compound  symmetry  system  theory  remark  result
ordered Zr0.5Ti0.5Se2Br2  C2  -  r2SCAN+D3(BJ)  -  hole effective mass (harmonic mean over directions) 1.868 mₑ
HfIn5Pt4  C2/m  -  MACE-MPA-0 (machine-learned potential)  -  shear modulus (VRH average) 35.97 GPa; E_VRH 96.79 GPa; maximum zone-centre vibrational frequency of the computational cell 169.1 1/cm; formation energy referenced to the P-3m1 phases of Hf3Pt2 and In3Pt2 -43.79 meV atom⁻¹; Poisson's ratio (Voigt–Reuss–Hill average) 0.345; vL (polycrystal) 3.519 km/s
LaAlCO  P63mc  -  PET-MAD-S 1.6 (machine-learned potential)  -  mean atomic volume 15.3 Å³ per atom
BaO3  Aea2  -  PBEsol  -  formation energy per atom -1.48 eV atom⁻¹
RhNiZn2  I4/mmm  -  r2SCAN  -  mean atomic volume 12.5 Å³ per atom
MnCo4Cd2In  Pmmm  -  SevenNet-l3i5 (machine-learned potential)  doubtful: it relaxed to a cell whose proportions differ from the given one's by over 8%  bulk modulus K 120 GPa
TiWC2  R3m  -  r2SCAN  -  formation energy per atom -0.63 eV atom⁻¹
ordered RbAgSe0.5Te0.5  P-6m2  -2% biaxial strain in the (10-10) plane  vdW-DF3-opt2  -  elastic strain energy 3.863 meV atom⁻¹; direction-averaged in-plane stress σip (positive for tension) -1.019 GPa
ordered Ba0.5Ca0.5Sr2InO  I4/mmm  -  r2SCAN  -  density ρ 4.683 g/cm3; nearest-neighbor distance averaged over all atoms 2.782 Å; unit cell dimension a 7.303 Å; unit-cell parameter c 10.50 Å; mean nearest-neighbour (NN) distance of barium for a coordination number of 2 2.790 Å; mean nearest-neighbour (NN) distance of calcium for a coordination number of 2 2.459 Å
AuBiO4  I-4  -  WC  -  calculated Eg (direct) 0.877 eV
GeTe3  P4/mmm  -  r2SCAN  -  formation energy per atom 0.10 eV atom⁻¹
MoFe2Rh  I4/mmm  -  BEEF-vdW  doubtful  mean atomic volume 13.3 Å³ per atom